Calculated properties

AlB2-type NbB₂ by PBEsol + Boltzmann transport with electron-phonon scattering (remark: the same calculation in r2SCAN missed its lab check) => ρa(295 K), phonon-limited 8.46 micro-ohm cm, electrical resistivity due to phonon scattering at 295 K, current along c 8.21 micro-ohm cm, phonon-limited electrical resistivity at 295 K from the direction-averaged conductivity 8.37 micro-ohm cm, λ_mfp at 295 K, from ρλ/ρe-ph 7.20 nm